Al4PSbAs2 (I-4), +2.4% biaxial strain in the (110) plane, other dimensions held by GFN1-xTB (tight binding) → energy difference ΔE with respect to the unstrained lattice 12.05 meV atom⁻¹, mean in-plane normal stress in the tension-positive convention 3.364 GPa